First-principles data

Task: estimate the DFT (r2SCAN) result for monoclinic AlPS2 in P2/c.
Answer: energy of formation -0.43 eV per atom

Q: What does OFR2 give for rhombohedral BaCoFeO8P2 in R3 (remark: doubtful: it includes the strain energy of another functional's geometry)?
A: The energy of formation is -2.14 eV per atom.

Task: estimate the r²SCAN-L result for Ti2PdNi3Al2 in P3m1 (remark: doubtful: it includes the strain energy of another functional's geometry).
Answer: energy of formation -0.56 eV per atom

Q: What does hybrid DFT (HSE06) give for tetragonal C5H12Te4 in I-4 (remark: doubtful: it includes the strain energy of another functional's geometry)?
A: The energy of formation is 0.06 eV per atom.

Q: What does DFT (r2SCAN) give for monoclinic Li2O3Ru in C2/c (C2 order with 56% unlike pairs)?
A: The energy of formation is -1.76 eV per atom.

Q: What does rVV10 give for monoclinic SbSeSn2Te2 in Pm?
A: The energy of formation is -0.16 eV per atom.

Task: estimate the DFT (r2SCAN) result for orthorhombic Ge2NbNi2Zr in Pmn21.
Answer: energy of formation -0.68 eV per atom

Q: What does hybrid DFT (HSE06) give for monoclinic ordered Cs2PdTe1.5Se0.5 in C2/m (Cm order with 0% unlike pairs)?
A: The energy of formation is -0.99 eV per atom.

Q: What does hybrid DFT (HSE06) give for trigonal C2N2Nb3Ru in P3m1?
A: The energy of formation is -0.41 eV per atom.

Q: What does DFT (r2SCAN) give for trigonal AlBrHI in P-3m1 (remark: doubtful: it includes the strain energy of another functional's geometry)?
A: The energy of formation is -0.25 eV per atom.

Task: estimate the SevenNet-0 (machine-learned potential) result for orthorhombic S4SiSr2 in Ama2.
Answer: energy of formation -1.57 eV per atom

Q: What does DFT-PBEsol give for tetragonal CoPt5 in P4/mmm?
A: The energy of formation is -0.04 eV per atom.